Simulation summary

triclinic Hf4Ti11WO32 (P1) / HSE06 / volume: 10.7 A^3/atom
rhombohedral HgSn12Se24 (R-3) / r2SCAN+rVV10 / volume: 26.9 A^3/atom
orthorhombic Hg4SeS3 (Pmn2_1), (110) surface plane / r2SCAN+rVV10 / surface energy per unit area: 0.27 J/m²
rhombohedral Rb7Ga(BF4)Br7 (R3m) / r2SCAN+rVV10 / calculated Eg: 4.22 eV